Within r2SCAN, Zr2Ir2Sn (space group P4/mbm) is found to have a volume of 19.0 Å³ per atom.
TiPd9In2 (space group P4/mmm) was studied in r2SCAN, where its resistivity times mean free path along worst axis equals 25.8 ×10⁻¹⁶ Ω m².
Within r2SCAN+rVV10, Y6C2O (space group C2/m) is found to have a unscreened plasma energy of free electrons of 2.54 eV, a least unscreened plasma energy over polarisations of 1.40 eV, a lowest plasmon of 12.83 eV, a sunlight absorbed by an opaque piece of 56 %, a daylight through a 10 nm film of 50 % and a width of hyperbolic range of 0.00 eV.
LaCuAl5 (space group P4/mmm) was studied in r2SCAN, where its colour CIELAB (L*) equals 84, its colour CIELAB (a*) equals -3, its colour CIELAB (b*) equals 0.00 and its colour CIELAB (C*) equals 3.
Sc2ZrNbN4 (space group P2/m) was studied in r2SCAN, where its daylight through a 10 nm film equals 65 %, its width of hyperbolic range equals 0.08 eV and its mean interband ε2 from 800 to 2500 nm equals 15.
Within r2SCAN, Zr6CoZn5 (space group Immm) is found to have an electrons per atom (filled shells, Zr 4d) of 3.5, a band centre from the Fermi level (filled shells, Zr 4d) of -1.64 eV, an electrons per atom (filled shells, Co 3d) of 7.7, a band centre from the Fermi level (filled shells, Co 3d) of -2.32 eV, an electrons per atom (filled shells, Zn 3d) of 9.9 and a band centre from the Fermi level (filled shells, Zn 3d) of -7.18 eV.
BaPt2Ga (space group R-3m) was studied in r2SCAN, where its states at the Fermi level equals 0.44 per eV per atom.
KCoHfSe3 (space group P21/m) was studied in r2SCAN, where its electron mass (along b) equals 0.29 m_e, its electron mass (at 6° from the normal to the bc plane) equals 1.1 m_e and its electron mass (at 6° from c) equals 3.4 m_e.
NaCuTiS3 (space group Pnma) was studied in r2SCAN, where its elastic constant (C11) equals 55.5 GPa, its elastic constant (C12) equals 19.1 GPa, its elastic constant (C13) equals 18.4 GPa, its elastic constant (C22) equals 135 GPa, its elastic constant (C23) equals 35.2 GPa and its elastic constant (C33) equals 126 GPa.
Within r2SCAN, LaIr2Si2N (space group I4/mmm) is found to have a nearest neighbours (Si–N) of 1.72 Å, a nearest neighbours (Ir–Si) of 2.36 Å and a nearest neighbours (La–N) of 2.87 Å.
MnNiCu14 (space group Amm2) was studied in r2SCAN, where its net magnetic moment equals 0.00 μB per atom.
Ag2HgSiTe4 (space group I-42m) was studied in HSE06, where its calculated least direct gap equals 0.68 eV, its calculated band gap with spin-orbit coupling equals 0.44 eV and its calculated least direct gap with spin-orbit coupling equals 0.44 eV.
Within r2SCAN, CaMgPd2In4 (space group Amm2) is found to have a formation energy of -0.57 eV per atom.
Within r2SCAN+rVV10, C18H16O3 (space group P-1) is found to have an electron mass (at 14° from c) of 5.7 m_e, an electron mass (at 15° from the normal to the ac plane) of 15 m_e and an electron mass (at 10° from the normal to the bc plane) of 30 m_e.
Mn2AlSi (space group I4/mmm) was studied in r2SCAN, where its permittivity at 633 nm (ε1) equals 4.4 and its permittivity at 633 nm (ε2) equals 22.
Within r2SCAN+SOC, OsC3O3I2 (space group C2/m) is found to have a valence spin splitting of 0.00 meV, a valence spin splitting coefficient α of 0.00 eV Å, a conduction spin splitting of 0.00 meV and a conduction spin splitting coefficient α of 0.00 eV Å.
Within r2SCAN, RuZn3 (space group I4/mmm) is found to have a resistivity times mean free path along worst axis of 14.8 ×10⁻¹⁶ Ω m² and a spin polarisation of current of 32 %.
ZrRhAg2 (space group I4/mmm) was studied in r2SCAN, where its mean Bader basin volume (Zr) equals 13.4 Å³, its mean Bader basin volume (Rh) equals 19.6 Å³ and its mean Bader basin volume (Ag) equals 17.4 Å³.
Ba2PdPt3 (space group R-3m) was studied in r2SCAN, where its plasma frequency equals 2.47 eV, its rms Fermi velocity equals 4.23 ×10⁵ m/s, its resistivity times mean free path equals 37.2 ×10⁻¹⁶ Ω m², its lowest plasma frequency equals 1.81 eV, its highest plasma frequency equals 2.74 eV and its resistivity times mean free path along best axis equals 31.4 ×10⁻¹⁶ Ω m².
Within r2SCAN, SrCaAl4 (space group F-43m) is found to have a reflectance (450 nm) of 62 %, a reflectance (550 nm) of 52 %, a reflectance (633 nm) of 59 % and a reflectance (650 nm) of 60 %.
UNiGa (space group P-62m) was studied in r2SCAN, where its net magnetic moment equals 0.00 μB per atom. Measurements on it find a saturation moment per atom of 0.433 μB (single crystal, along c).
Within r2SCAN, PdPtAu2 (space group R3m) is found to have an elastic constant (C11) of 279 GPa, an elastic constant (C12) of 156 GPa, an elastic constant (C13) of 144 GPa, an elastic constant (C33) of 263 GPa, an elastic constant (C44) of 27.0 GPa and an elastic constant (C14) of -6.2 GPa.
Within r2SCAN, KHg(BC3N3)(CN) (space group P21/c) is found to have an electrons per atom (filled shells, K 3p) of 6.0, a band centre from the valence band top (filled shells, K 3p) of -11.43 eV, an electrons per atom (filled shells, Hg 5d) of 9.8, a band centre from the valence band top (filled shells, Hg 5d) of -5.21 eV, an electrons per atom (filled shells, B 2p) of 2.6 and a band centre from the valence band top (filled shells, B 2p) of -4.67 eV.
Within r2SCAN, MgScNpO6 (space group P-31c) is found to have a hole mass (in the ab plane) of 8.2 m_e and a hole mass (along c) of 1.6 m_e.
Sr4Pt4Si (space group P42/n) was studied in r2SCAN, where its interband ε2 (0.5 eV) equals 51, its interband ε2 (0.75 eV) equals 42, its interband ε2 (1 eV) equals 24, its interband ε2 (1.25 eV) equals 22, its interband ε2 (1.5 eV) equals 16 and its interband ε2 (2 eV) equals 11.
Within r2SCAN, CaSn2S3 (space group I4/mmm) is found to have a nearest neighbours (Ca–S) of 2.83 Å and a nearest neighbours (Sn–S) of 2.86 Å.
TiSbS4 (space group P2/m) was studied in r2SCAN+rVV10, where its absorption of a small sphere in water (400 to 700 nm) equals 12 μm²/μm³ and its absorption of a small sphere in water (700 to 1350 nm) equals 5.1 μm²/μm³.
Within r2SCAN+U, Sr3MnHf2O9 (space group P-3m1) is found to have a mean spins with what they induce (Mn) of 3 μB.
Within r2SCAN, Y2AlSn (space group P21/m) is found to have a unscreened plasma energy of free electrons of 3.06 eV, a least unscreened plasma energy over polarisations of 1.78 eV, a lowest plasmon of 13.55 eV, a sunlight absorbed by an opaque piece of 53 %, a daylight through a 10 nm film of 32 % and a width of hyperbolic range of 0.00 eV.
KAg2AsO4 (space group I-42m) was studied in r2SCAN, where its quadrupole coupling size (O) equals 7.30 MHz and its highest NQR line (O) equals 2.09 MHz.
Within r2SCAN, SrRhPdSb2 (space group P4/nmm) is found to have a calculated band gap with spin-orbit coupling of 0.00 eV.
Ba2Cu3F10 (space group C2/m) was studied in r2SCAN+U, where its mean Bader basin volume (Ba) equals 22.7 Å³, its mean Bader basin volume (Cu) equals 8.7 Å³ and its mean Bader basin volume (F) equals 13.0 Å³.